DFT results

amorphous oxide of In and Ga in the atomic ratio 1:2, Ga atom (bonded to 5 O; to 6 O without the defect; 3.05 Å from the defect) at interstitial H (charge -1; as a hydroxyl; nearest metals In at 2.6 Å, In at 2.7 Å, Ga at 2.9 Å, Ga at 3.0 Å and Ga at 3.2 Å); r2SCAN (remark: not checked against measurements; a learned potential made the glass; metals trap two of the electrons, and in HSE06 such forms are almost never as stable as charge +1; includes a lasting rearrangement of the glass; without the cell's charged background, about 0.2 eV higher per unit of positive charge; with the core hole its sign may differ); initial-state Ga 1s binding-energy shift (relative to its element's mean in the defect-free film) -0.05 eV; initial-state Ga 1s binding-energy shift (relative to the same atom without the defect) 0.05 eV
α-quartz SiO2; rev-vdW-DF2 (remark: not checked against measurements); harmonic enthalpy of formation at 298 K (from solid Si and O2 gas at 1 bar) -2.857 eV/atom
monoclinic Hf1 O4 Zr1 (space group Pc), La-for-Zr substitution (La_Zr), polar orthorhombic phase, Hf and Zr in alternate (001) planes, charge +1, spin 1, about C1 symmetry, nucleus: Hf with 7 O at 2.02 to 2.31 Å, 5.14 Å from the atom with the most spin; PBEsol on HSE06 geometries (remark: a lower, rearranged state exists; the defect's images may have set the spin's place); net spin on the atom (in its Voronoi cell) -0.007 electrons
bare Cu(111), reaction [C6H6N]* + Hf(OiPr)4 → OiPr* + [C6H6N]Hf(OiPr)3 (Hf(OiPr)4 = tetraisopropoxohafnium) at a full inhibitor layer of aniline (bound by aniline → C6H6N* + ½ H2; 5.4 per nm²), less one molecule per cell,, 1.48 nm² cell, gas at 10 Pa; transition-state theory on r2SCAN+rVV10 (remark: not checked against measurements; a surface atom is drawn up, over an unknown barrier; an inhibitor lifts off the surface, over an unknown barrier; from a constrained structure, not a true saddle; the final products' energy is unknown; with estimated vibrations); log10 of the net rate per site in s⁻¹, ignoring competing reactions (150 °C) -30.3; log10 of the net rate per site in s⁻¹, ignoring competing reactions (250 °C) -25.3; log10 of the net rate per site in s⁻¹, ignoring competing reactions (350 °C) -21.9
an adlayer of atomic P on Rh(211), 1.07 nm² cell; rev-vdW-DF2; work function (0.9 per nm²) 5.19 eV; mean Bader charge per adsorbate (0.9 per nm²) 0.02 e; work function (3.7 per nm²) 5.29 eV; mean Bader charge per adsorbate (3.7 per nm²) 0.05 e; work function (5.6 per nm²) 5.29 eV; mean Bader charge per adsorbate (5.6 per nm²) 0.09 e
wurtzite AlN with 4.17% Be on the cation sublattice and 4.17% O on the anion sublattice, zero stress, one Al46Be2N46O2 SQS supercell, coherent switching path through the planar layered-hexagonal structure; HSE06 on r2SCAN+rVV10 geometries; theoretical band gap (at the transition state) 4.67 eV
the aqueous cleavage of the Si-O bond of Si(CH3)2(OH)-OH (a cluster model of a low-k organosilicate) by F⁻, 3 further explicit waters, etchant at 1 mol/L, associative path; DLPNO-CCSD(T)/CBS//B3LYP-D4 plus ωB97M-V/SMD solvation (remark: this method missed its lab check); Gibbs energy of the reactant complex relative to the separated reactants (25 °C) 25.9 kJ/mol; Gibbs energy of the first transition state relative to the separated reactants (Si-F forms, 25 °C) 82.0 kJ/mol; Gibbs energy of the intermediate relative to the separated reactants (adduct, 25 °C) 63.3 kJ/mol; Gibbs energy of the second transition state relative to the separated reactants (Si-O breaks, 25 °C) 100.6 kJ/mol; Gibbs energy of the product complex relative to the separated reactants (25 °C) 30.3 kJ/mol
O-site N dopant in amorphous InGaZnO (In/Ga/Zn = 2/1/1), where the host O had bonds of 1.98 Å to Zn and 2.07, 2.15 and 2.28 Å to In, Fermi level at the bottom of the conduction band, with respect to 1/2 N2 and 1/2 O2; r2SCAN (remark: a learned potential made the glass; not checked against measurements, and a related check on crystals missed; one site in one model); formation energy (charge +1) 5.08 eV; formation energy (charge -1) 4.27 eV
3C-SiC, C interstitial (C_i), 3C polytype, charge 0, spin 1, about D2d symmetry, nucleus: Si with 4 C at 1.85 to 1.89 Å, 4.37 Å from the atom with the most spin, mean of 8 alike; r2SCAN on HSE06 geometries; net spin on the atom (in its Voronoi cell) 0.011 electrons
substitutional Rh at the Ni site 2.1 Å below the Al/Ni-terminated NiAl(110) surface; RPBE on rescaled rev-vdW-DF2 geometries (remark: the same calculation in rev-vdW-DF2 missed its lab check on pure metals); substitution energy (Rh taken from solid Rh, Ni returned to ferromagnetic solid Ni) -0.65 eV; segregation energy (from the like site 4.2 Å deep, negative if this site is favored) 0.01 eV
wurtzite Al0.67Sc0.33N alloyed with Y at 8.33% of the cation sites, film orientation (0001), -3% biaxial strain, single quasi-random Al28Sc16Y4N48 supercell, lowest unconstrained path located for switching 48 formula units; HSE06 on r2SCAN+rVV10 geometries (remark: not checked against measurements); switching barrier 63.7 meV per formula unit
Si(100)-(2×1), with one H on each dimer atom, F atom (in FN; bonded to N) of reacted NF3 (split into FN (on Si) and 2 × F (on Si)), coverage 0.85 per nm²; r2SCAN ΔSCF on r2SCAN+rVV10 geometries (remark: not checked against measurements; other products may be lower); initial-state part of the F 1s shift (relative to F bonded to N in gaseous NF3) -1.53 eV